DFT results

When W3MoS2Se6 (Pm) (+4.5% uniaxial strain along [010]) is calculated with HSE06@PBE, the theoretical smallest direct gap is 1.655 eV.
When CdPbS2 (P3m1) (on the lattice of CdHgS2) is calculated with PBE, the mean distance to the nearest neighbour is 2.525 Å and the mean distance from the Pb site to its 4 nearest neighbours is 2.717 Å.
We ran PBE+D3(BJ) on HfS2 (Pa-3) and found that its volume is 20.3 Å³ per atom.
We ran SevenNet-0 (machine-learned potential) on ε-Lu2S3 and found that its volume is 23.9 Å³ per atom.